Task: estimate the r2SCAN result for NaCrO2 [C2/m] (+2.25% shear strain between [010] and [001]).
Answer: average nearest-neighbour interatomic distance 2.089 Å, shortest Cr–neighbor distance in the first coordination shell 2.014 Å and distance from Cr to its farthest first-shell neighbor 2.018 Å

Task: estimate the PBEsol result for a 2D slab of BrCdI (+0.8% biaxial strain in its plane).
Answer: average nearest-neighbour interatomic distance 2.861 Å, height difference Δz between the highest and lowest atoms 3.224 Å, shortest I–neighbor distance in the first coordination shell 2.953 Å and distance from I to its farthest first-shell neighbor 2.953 Å

Task: estimate the PBEsol result for InNbS₆Sr₂ [Pmm2] (on the lattice of Sr2InVS6).
Answer: average nearest-neighbour interatomic distance 2.489 Å and Nb-site bond length averaged over the 5 nearest neighbours 2.331 Å

Task: estimate the PBEsol result for Ga2AlP2N [P3m1] (-1.5% biaxial strain in the (11-20) plane, other dimensions held).
Answer: average nearest-neighbour interatomic distance 2.110 Å, shortest N–neighbor distance in the first coordination shell 1.870 Å and distance from N to its farthest first-shell neighbor 1.870 Å

Q: What does PBEsol give for EuSnZn [Immm] (on the lattice of EuZnGe)?
A: The average nearest-neighbour interatomic distance is 2.634 Å and the Sn-site bond length averaged over the 3 nearest neighbours is 2.525 Å.

Q: What does LDA give for FePtNi2 [Pmmm] (+2.4% biaxial strain in the (001) plane, other dimensions held)?
A: The average nearest-neighbour interatomic distance is 2.493 Å, the shortest Pt–neighbor distance in the first coordination shell is 2.587 Å and the distance from Pt to its farthest first-shell neighbor is 2.644 Å.

Q: What does PBE give for CuPdSn₈ [C222] (on the lattice of PdAuSn8)?
A: The average nearest-neighbour interatomic distance is 2.834 Å and the Cu-site bond length averaged over the 8 nearest neighbours is 2.832 Å.

Task: estimate the PBEsol result for ideal β-cristobalite germanium dioxide (+2% biaxial strain in the (110) plane, other dimensions held).
Answer: average nearest-neighbour interatomic distance 1.758 Å, shortest Ge–neighbor distance in the first coordination shell 1.755 Å and distance from Ge to its farthest first-shell neighbor 1.762 Å

Q: What does PBEsol give for InAl5Sb6 [C222] (+3.6% uniaxial strain along [100], other dimensions held)?
A: The average nearest-neighbour interatomic distance is 2.715 Å, the shortest Al–neighbor distance in the first coordination shell is 2.700 Å and the distance from Al to its farthest first-shell neighbor is 2.718 Å.

Q: What does PBEsol give for a 2D slab of magnesium iodide (+1.6% uniaxial strain in its plane, at right angles to a shortest lattice vector, other dimensions held)?
A: The average nearest-neighbour interatomic distance is 2.911 Å, the height difference Δz between the highest and lowest atoms is 3.313 Å, the shortest I–neighbor distance in the first coordination shell is 2.911 Å and the distance from I to its farthest first-shell neighbor is 2.931 Å.

Task: estimate the rev-vdW-DF2 result for 1T-platinum disulfide (-3.6% biaxial strain in the (0001) plane, other dimensions held).
Answer: average nearest-neighbour interatomic distance 2.373 Å, shortest Pt–neighbor distance in the first coordination shell 2.373 Å and distance from Pt to its farthest first-shell neighbor 2.373 Å

Task: estimate the PBE result for AlGaSb₂ [P3m1] (-4.5% biaxial strain in the (11-20) plane, other dimensions held).
Answer: average nearest-neighbour interatomic distance 2.603 Å, shortest Ga–neighbor distance in the first coordination shell 2.602 Å and distance from Ga to its farthest first-shell neighbor 2.626 Å

Task: estimate the PBEsol result for a 2D slab of CdCl₄Mn (on the lattice of MgCdCl4).
Answer: average nearest-neighbour interatomic distance 2.534 Å, height difference Δz between the highest and lowest atoms 2.855 Å and Mn-site bond length averaged over the 6 nearest neighbours 2.521 Å

Task: estimate the PBE result for CdHgMn₂ [Fm-3m] (+2.4% uniaxial strain along [111], other dimensions held).
Answer: average nearest-neighbour interatomic distance 2.859 Å, shortest Mn–neighbor distance in the first coordination shell 2.859 Å and distance from Mn to its farthest first-shell neighbor 2.923 Å

Task: estimate the PBE result for KMnO₂ [I-4] (on the lattice of KCoO2).
Answer: average nearest-neighbour interatomic distance 2.081 Å and Mn-site bond length averaged over the 4 nearest neighbours 1.869 Å

Q: What does PBE give for AlCu [P4/mmm] (+2% biaxial strain in the (110) plane, other dimensions held)?
A: The average nearest-neighbour interatomic distance is 2.628 Å, the shortest Cu–neighbor distance in the first coordination shell is 2.628 Å and the distance from Cu to its farthest first-shell neighbor is 2.890 Å.

Q: What does PBE give for MnNbTaV₃ [R3m] (+2% biaxial strain in the (0001) plane, other dimensions held)?
A: The average nearest-neighbour interatomic distance is 2.627 Å, the shortest Nb–neighbor distance in the first coordination shell is 2.904 Å and the distance from Nb to its farthest first-shell neighbor is 3.131 Å.

Task: estimate the PBE result for MgSSeZn [P3m1] (on the lattice of CdZnSSe).
Answer: average nearest-neighbour interatomic distance 2.491 Å and Mg-site bond length averaged over the 4 nearest neighbours 2.554 Å

Task: estimate the PBE result for Ga2Al2N3As [P3m1] (+1.2% shear strain between [0001] and [1-100]).
Answer: average nearest-neighbour interatomic distance 1.992 Å, shortest Ga–neighbor distance in the first coordination shell 1.985 Å and distance from Ga to its farthest first-shell neighbor 2.029 Å

Task: estimate the r2SCAN result for AuScSi [P-6m2] (-1.5% biaxial strain in the (0001) plane, other dimensions held).
Answer: average nearest-neighbour interatomic distance 2.577 Å, shortest Si–neighbor distance in the first coordination shell 2.464 Å and distance from Si to its farthest first-shell neighbor 3.146 Å

Task: estimate the PBEsol result for silver metasilicate [P2₁/m] (on the lattice of Ag2CO3).
Answer: average nearest-neighbour interatomic distance 1.803 Å and Si-site bond length averaged over the 3 nearest neighbours 1.650 Å

Q: What does PBEsol give for SnGeSi8C10 [Pm] (+3.6% shear strain between [001] and [010])?
A: The average nearest-neighbour interatomic distance is 1.896 Å, the shortest C–neighbor distance in the first coordination shell is 1.852 Å and the distance from C to its farthest first-shell neighbor is 2.137 Å.

Q: What does LDA give for a sheet of Pt4S4Te3Se?
A: The average nearest-neighbour interatomic distance is 2.465 Å, the height difference Δz between the highest and lowest atoms is 2.647 Å, the unit-cell edge length a is 7.371 Å and the average Pt-site bond length (first coordination sphere) is 2.477 Å.

Q: What does PBE give for AlCFe₃ [Pm-3m] (on the lattice of Ti3AlC)?
A: The average nearest-neighbour interatomic distance is 2.263 Å and the Fe-site bond length averaged over the 2 nearest neighbours is 2.090 Å.